{"formula": "Li4P2S6", "sg": "P-3m1", "case": "F_S defect, Wyckoff position 6i (0.44, 0.56, 0.75), at the chemical potential limit that most favours the defect", "xc": "r²SCAN with HSE06 band edges", "remark": "further charges may be stable", "formation energy at the VBM for charge state +1 [eV]": -0.10, "formation energy at the VBM for charge state -1 [eV]": 3.11}
{"formula": "ordered ZnSe0.5S0.5", "sg": "P-4m2", "case": "(112) surface plane, Zn2SeS-terminated, with Zn2SeS beneath, from the bulk band edges", "xc": "HSE", "valence band maximum below the vacuum level [eV]": 6.5}
{"formula": "Nb2Ir2GaSb", "sg": "I-42d", "case": "Nb vacancy", "xc": "r²SCAN with HSE06 band edges", "E(0/+) - E_VBM [eV]": 0.58, "donor ionization energy (0/+) [eV]": 0.40, "acceptor ionization energy (-/0) [eV]": 0.65, "E_CBM - E(-/0) [eV]": 0.32, "E(2-/-) - E_VBM [eV]": 0.66, "E_CBM - E(2-/-) [eV]": 0.31}
{"formula": "pyrochlore La2Zr2O7", "case": "N_O defect, at (0.42, 0.12, 0.12), Wyckoff 48f", "xc": "r²SCAN with HSE06 band edges", "emission FWHM at room temperature for electron capture in charge state 0 [eV]": 0.67}
{"formula": "Gd0.5Y0.5NbO4", "sg": "C2/c", "case": "randomly substituted solid solution", "xc": "r²SCAN", "average Gd–O nearest-neighbor distance [angstrom]": 2.39, "average Y–O nearest-neighbor distance [angstrom]": 2.37}
{"formula": "BaMgSi", "sg": "P4/nmm", "case": "(101) surface, ending in Ba over Mg", "xc": "r²SCAN", "surface energy γ [J/m2]": 0.8}
{"formula": "intermetallic ScTaRu2", "sg": "P4/mmm", "case": "(100) surface plane, terminated by a half layer of Ru, with ScTa beneath", "xc": "r²SCAN", "WF [eV]": 3.3}
{"formula": "GdCu2Sn2", "sg": "P4/nmm", "case": "(100) surface, ending in GdCu2Sn2 over GdCu2Sn2", "xc": "r²SCAN", "μ_loc (topmost Gd atoms) [μ_B]": 7.18}
{"formula": "C13H14Cl2N2Zn", "sg": "P2_1/m", "case": "(100) surface plane, terminated by Cl (out of C2Cl), with Cl, ZnH2, 2 H, C2H2, N2H2, 2 C (out of C2Cl) and 2 H beneath", "xc": "r²SCAN+rVV10", "surface energy γ [J/m2]": 0.2}
{"formula": "L12 FeNi3", "sg": "Pm-3m", "case": "(111) surface, ending in FeNi3 over FeNi3", "xc": "r²SCAN", "surface energy γ [J/m2]": 2.3}
{"formula": "Nb2O2(Se2O5)(SeO3)2", "sg": "Pc", "case": "Nb_i defect", "xc": "HSE", "E(+/5+) - E_VBM [eV]": 2.30, "E_CBM - E(+/5+) [eV]": 1.41}
{"formula": "GdAl0.625Sc0.375O3", "sg": "Pnma", "case": "randomly substituted solid solution", "xc": "HSE", "calculated energy band gap [eV]": 6.5}